According to LDA, orthorhombic BiAg2SbS2Cl4 [Amm2] has a ΔEf of -0.87 eV per atom.
According to r2SCAN, TaIrCuAl5 [P3m1] has a ΔEf of -0.37 eV per atom.
According to AM05, monoclinic Al2Ni3Co3Nb4 [Pm] (remark: doubtful: it includes the strain energy of another functional's geometry) has a ΔEf of -0.34 eV per atom.
At the GAM level, PbSn4Se5 [C2/m] (remark: doubtful: it includes the strain energy of another functional's geometry) shows a ΔEf of -0.29 eV per atom.
According to HSE06, tetragonal HfRb4O4 [I-42m] has a ΔEf of -1.99 eV per atom.
According to PBEsol, tetragonal Ni2Pt2Co3Mn3 [P4mm] has a ΔEf of 0.01 eV per atom.
According to r2SCAN+rVV10, trigonal Pt4TiSSe9 [P3m1] has a ΔEf of -0.64 eV per atom.
According to MS-PBEl, NbRuCoIr [F-43m] has a ΔEf of 0.03 eV per atom.